DFT results

TiSi2 in Cmcm, Si on Ti's site by r²SCAN + dilute-defect thermodynamics (remark: not checked against measurements) → effective defect formation energy in the stoichiometric compound at low temperature 2.72 eV
Nb(110) with 3.3×10¹⁴ Br/cm² on its terrace, etch step *NbBr + *Br → NbBr2(g) (the Nb is an adatom, and takes Br from the terrace), A = 1.23 nm² per surface cell by transition-state theory on rev-vdW-DF2//r²SCAN+rVV10 (remark: not checked against measurements; the products lie above the transition state) → log10 of the first-order rate constant k (s⁻¹) for crossing the barrier at 25 °C 11.6, log10 of the first-order rate constant k (s⁻¹) for crossing the barrier at 250 °C 11.8, log10 of the first-order rate constant k (s⁻¹) for crossing the barrier at 600 °C 12.0
oxygen vacancy near the a-HfO2/a-Al2O3 interface, 1.9 Å into the amorphous Al2O3 from interface 1, total charge 0, reaction: the O vacancy + H2 → 2 H on its cations by RPBE (remark: one path at one site in one model; not checked against measurements) → forward activation energy 0.82 eV, ETS − EFS 1.86 eV, reaction energy -1.05 eV
cobalt disilicide in No. 225, interstitial Cu by RPBE on r²SCAN geometries (remark: not checked against measurements; a lower, disordered structure isn't counted; it pushes an atom of Co off its site) → heat of solution of Cu from bulk copper 0.73 eV
gaseous TaMe⁻, quartet, anion of: methyltantalum by ωB97X-D3(BJ) → internuclear separation R(Ta–C) 2.198 Å
Rh growth on Rh(111) by thermal ALD, half-cycle A: Rh(acac)(CO)2, half-cycle B: Al(CH3)3, doses: 10 Pa for 2 s then 100 Pa for 10 s, with 5 s purges, acac: acetylacetonate by a mean-field microkinetic model on rev-vdW-DF2 (worse than guessing on published processes) (remark: this model missed its lab check; the model has no sink for the precursor's carbon, so any that stays limits growth; saturation is unsure, as dense layers rebuild the surface; no growth of Rh, with solid C favoured; that may be false, as this functional puts deposition too far uphill; not yet steady) → net growth per cycle (GPC) of Rh at 200 °C 0.030 atoms/nm²
(0001) LaF3, reaction La* + F* + Hhfac(g) → La(hfac)* + HF(g) at a top La atom (originally bonded to 9 F), A = 1.33 nm² per surface cell by rev-vdW-DF2//r²SCAN+rVV10 (remark: not checked against measurements) → energy of reaction for ligand uptake -0.19 eV
amorphous phase of InGaZnO4 (270 K/ps quench), O atom (bonded to 1 In and 3 Zn; 2.82 Å from the defect) at interstitial H (charge -1; as H on metal; nearest metals Zn at 1.7 Å, In at 1.9 Å, Ga at 2.9 Å, In at 3.1 Å and Ga at 3.5 Å) by r²SCAN (remark: not checked against measurements; a learned potential made the glass; usually not the lowest form at this charge; includes a lasting rearrangement of the glass; without the cell's charged background, about 0.2 eV higher per unit of positive charge; with the core hole its sign may differ) → initial-state ΔBE(O 1s) vs. the O mean in the defect-free film 0.00 eV, initial-state O 1s core-level binding energy shift relative to the same atom in the defect-free structure -0.16 eV
gas-phase reaction MoOCl4 + H2O → MoOCl3(OH) + HCl by r²SCAN-D4//PBE0-D3(BJ) (remark: not checked against measurements; the barrier from the reactants' complex may be much higher) → apparent enthalpy barrier of the single step at 298 K, relative to infinitely separated reactants 14.5 kJ mol⁻¹
mixed-dimer (2×4) reconstruction of clean InP(001), reaction Sb(CH3)3(g) → Sb(CH3)2* + CH3* (dissociative adsorption; Sb(CH3)2 goes to the In atom and CH3 to the P atom) at the two atoms of one dimer (bare In and bare P), lateral cell area of 2.77 nm² by r²SCAN+rVV10 → QTAIM (Bader) charge of the reacting In atom at the transition state 0.34 e, QTAIM (Bader) charge of the reacting P atom at the transition state -0.75 e, QTAIM (Bader) charge of the reacting Sb atom at the transition state 0.72 e, QTAIM (Bader) charge of the reacting C atom at the transition state -0.14 e
gas-phase abstraction from MoO2F2 by atomic hydrogen to form MoO2F and HF by transition-state theory with Eckart tunneling on CCSD(T)//ωB97X-D3(BJ) (remark: not checked against measurements; its basis overbinds saddles with such heavy atoms, so the barrier is probably too low) → log₁₀ of the rate coefficient in cm³ molecule⁻¹ s⁻¹ at 100 °C in the high-pressure limit -19.1, log₁₀ of the rate coefficient in cm³ molecule⁻¹ s⁻¹ at 200 °C in the high-pressure limit -17.4, log₁₀ of the rate coefficient in cm³ molecule⁻¹ s⁻¹ at 300 °C in the high-pressure limit -16.2, log₁₀ of the rate coefficient in cm³ molecule⁻¹ s⁻¹ at 400 °C in the high-pressure limit -15.3
wurtzite Al0.67Sc0.33N with Mg on 6.25% of the cation sites and compensating vacancies on 2.08% of the N sites, stress-free, one quasi-random Al29Sc16Mg3N47 cell, lowest unconstrained path found for polarization reversal in 48 formula units by r²SCAN+rVV10 → volume per cation at the transition state 22.35 Å^3, c/a ratio at the transition state 1.283, computed electronic band gap (at the transition state) 0.90 eV
the reactant complex of the gas-phase protolysis SiHCl3 + HN(CH3)2 → SiCl3N(CH3)2 + H2, singlet by PW6B95-D3(BJ)//ωB97X-D3(BJ) (remark: not checked against measurements) → H_rel (298 K, separated reactants as zero) -27.7 kJ mol⁻¹
gaseous Si(OH)4, name: tetrahydroxysilane by binary-encounter-Bethe (BEB) theory on Hartree-Fock orbitals with an ωB97M-V threshold (remark: not checked against measurements; its ionization threshold is unsure) → Maxwellian-averaged ionization rate coefficient at an electron temperature of 2 eV 6.6e-17 m³/s, Maxwellian-averaged ionization rate coefficient at an electron temperature of 3 eV 7.8e-16 m³/s, Maxwellian-averaged ionization rate coefficient at an electron temperature of 5 eV 7e-15 m³/s, Maxwellian-averaged ionization rate coefficient at an electron temperature of 10 eV 4.7e-14 m³/s
gaseous Ge(O)Me⁻, singlet, anion of: methyloxogermanium by ωB97X-D3(BJ) → zero-point energy 0.998 eV, lowest normal-mode frequency (harmonic) 49 cm⁻¹, highest ν_harm 3110 cm⁻¹
amorphous SiO2 surface with an OH density of 4.1 nm⁻², reaction O-H* + PH2(tBu) → O-PH(tBu)* + H2 (PH2(tBu) = (tert-butyl)phosphine), 1.45 nm² supercell, gas pressure 10 Pa by transition-state theory on optB88-vdW//r²SCAN+rVV10 (remark: r2SCAN+rVV10 missed its lab check on sticking probabilities; one patch of a glass that a learned potential made; the slab has a lower form; with estimated vibrations) → log10 of the net rate per site in s⁻¹ at 150 °C, ignoring competing reactions -22.1, log10 of the net rate per site in s⁻¹ at 250 °C, ignoring competing reactions -18.1, log10 of the net rate per site in s⁻¹ at 350 °C, ignoring competing reactions -15.4, log10 of the net rate per site in s⁻¹ at 450 °C, ignoring competing reactions -13.4
S substituting for Cu at the coincidence interface of Al-terminated θ-CuAl2(001) with Ti(0001), 1 solute per 1.08 nm², 3:15 surface unit cell match, twist angle 15°, Ti strain 0.1% and -3.6% by GGA-PBEsol (remark: not checked against measurements; an idealized interface, with no sites tried inside the Ti; the partner has distorted; the interface was relaxed in a higher electronic state; the solute relaxes over 1 Å off that site) → ΔE_seg for the lowest-energy segregation site, bulk CuAl2 substitutional reference (negative = attractive) -2.48 eV
amorphous Si3N4 with 4.3 NH2 and 4.3 NH per nm², bis(ethylcyclopentadienyl)ruthenium adsorbed on a full inhibitor layer of HCOOH (bound by HCOOH + NH2* → CHO2* + NH3; 4.3 per nm²), 1.16 nm² cell by optB88-vdW//r²SCAN+rVV10 (remark: not checked against measurements; one patch of a glass that a learned potential made; the slab has a lower form) → E_ads of the molecule (negative = bound) -1.32 eV
gaseous AlH2(OEt), name: ethoxodihydridoaluminium by binary-encounter-Bethe (BEB) theory on Hartree-Fock orbitals with an ωB97M-V threshold (remark: not checked against measurements) → total EI cross section (100 eV) 10.1 Å², total EI cross section (200 eV) 8.01 Å², total EI cross section (500 eV) 4.69 Å², total EI cross section (1000 eV) 2.84 Å²
gaseous CHBr, name: bromomethylene by ωB97M-V without VV10//ωB97X-D3(BJ) (remark: a ground state's spin is unsure) → permanent dipole moment 1.56 D, average static electronic dipole polarizability 5.41 Å^3
the gas-phase dissociative electron attachment e⁻ + SiFBr → SiF + Br⁻ by ωB97M-V//ωB97X-D3(BJ) (remark: not checked against measurements) → Eth (thermochemical, 0 K) 0.70 eV
neutral hydrolysis of the Si-N bond in the silicon oxynitride cluster model Si(OSiH3)3-NHSiH3 in water, associative mechanism, in pure water, 3 extra water molecules treated explicitly by ωB97M-V/C-PCM//B3LYP-D4 (remark: this method missed its lab check; the change with temperature is unreliable; ωB97M-V's Si-N barriers are far below those from measured etch rates) → lg(k/s⁻¹) per bond from Eyring theory in pure H2O at 80 °C -2.3, lg(k/s⁻¹) per bond from Eyring theory in pure H2O at 160 °C -1.5
amorphous Ta2O5 surface with an OH density of 4.7 nm⁻², MoO2Cl2 adsorbed on a full inhibitor layer of acetic acid (bound by AcOH + OH* → C2H3O2* + H2O; 3.9 per nm²), 1.27 nm² supercell, gas pressure 10 Pa by transition-state theory on rev-vdW-DF2//r²SCAN+rVV10 (remark: not checked against measurements; one patch of a glass that a learned potential made; the slab has a lower form; with estimated vibrations) → log10 θeq of the intact molecule at 400 °C, neglecting reactions -6.9
β-gallia, O–O defect pair (O(i)–O(i)), ground-state structure at each charge state q by HSE (remark: not checked against measurements) → change in defect formation energy at -1.5% volumetric strain under hydrostatic deformation, charge state +2, Fermi level at the VBM 272 meV, change in defect formation energy at +1.5% volumetric strain under hydrostatic deformation, charge state +2, Fermi level at the VBM -266 meV, change in defect formation energy at -2% biaxial strain in the (001) plane for charge state +2, with the Fermi level at the VBM 435 meV, change in defect formation energy at +2% biaxial strain in the (001) plane for charge state +2, with the Fermi level at the VBM -224 meV, formation energy change ΔE_form at the VBM for defect charge +2 (uniaxial stress ∥ [100], -1% strain) 0 meV, formation energy change ΔE_form at the VBM for defect charge +2 (uniaxial stress ∥ [100], +1% strain) 4 meV
L12 Rh3Zr by RPBE + Boltzmann transport (remark: the same calculation in r2SCAN missed its lab check) → EMFP at 295 K (ρλ product / phonon-limited resistivity) 5.45 nm, current-weighted electron MFP at 295 K 6.55 nm
wurtzite Ga0.75Sc0.25N doped with 2.08% In on the cation sites, zero external stress, single Ga35Sc12InN48 SQS cell, concerted ferroelectric switching via layered hexagonal geometry by HSE06 on r²SCAN+rVV10 geometries (remark: not checked against measurements) → energy barrier to polarisation reversal, ΔEb 276.5 meV per formula unit
one added water molecule (whole or as two hydroxyls) in amorphous Ga-Zn oxide (Ga:Zn = 2:1), at a site beside a void where it rests at charge 0 as two hydroxyls, with O bonded to Zn at 1.99 Å, Zn at 2.00 Å, Zn at 2.18 Å, and O bonded to Zn at 2.01 Å, Zn at 2.04 Å, Ga at 2.12 Å by r²SCAN (remark: a learned potential made the glass; not checked against measurements, and a related check on crystals missed; one site in one model) → relative energy of the two-OH form (intact molecule taken as zero) -0.92 eV
α-Al2O3 in R-3c, C on O's site, charge -2, no free-carrier scattering, 1e20 defects/cm³ by HSE06 (partly with r²SCAN force constants) + T-matrix and Boltzmann transport (remark: the same calculation in r2SCAN missed its lab check on dopants that give free carriers; the defect's scattering is probably a little low; the change in the bonds probably reaches beyond the atoms calculated) → κ_lat perpendicular to c at 300 K 31.8 W m-1 K-1, κL ∥ c at 300 K 33.2 W m-1 K-1
adsorbate-free Co (0001) facet, surface Co atom (bonded to 9 Co, and to Al of the adsorbate; level with the adsorbate-free surface's top heavy atom; one of 3 alike) beside reacted AlEt3 (split into C4H10Al (on Co) and C2H5 (on Co)), θ = 1.19 nm⁻² by PBEsol ΔSCF on r²SCAN+rVV10 geometries (remark: its lab check passed, but had no case like this; its calibration, in a metal, may not carry over; other products may be lower; about the mean of a spin-split line) → Co 2p3/2 core-level binding energy (CLBE, Fermi-level reference, aligned to one measured peak) 778.21 eV
fourth transition state in the aqueous cleavage of the Si-Ge bond of Si(OSiH3)(GeH3)2-GeH3 (a cluster model of SiGe under its native oxide) by HF2⁻, 3 further explicit waters, etchant at 1 mol/L, associative path; at this point: 2 H transfers by B3LYP-D4/C-PCM → distance between the central Si and the leaving Ge 4.868 Å, imaginary-mode frequency νi (magnitude) 146 cm⁻¹
copper in No. 225, Cl-S complex formed by replacing two Cu atoms with one Cl and one S, supercell of 108 sites, pair distance 3.39 Å, ideal sites 3.57 Å apart, 4 shared host neighbours by RPBE on rescaled r²SCAN geometries (remark: the same calculation in r2SCAN missed its lab check on indium's pairs in Cu and Ag; the interaction reaches far, so further shells and periodic images may matter) → E_bind (> 0 attractive, < 0 repulsive) 0.195 eV
gas-phase reaction SbMeCl2 → SbCl2 + Me by PBE0-D3(BJ) → interatomic distance from antimony to the carbon atom of the leaving ligand in the reactant 2.136 Å, total Wiberg-Mayer bond order to the dissociating ligand 0.95, inverse compliance constant of the breaking bond 216 N/m, Q_Bader(L), L = leaving ligand, reactant geometry -0.30 e, bond snapping energy (electronic, unrelaxed fragments) 284 kJ mol⁻¹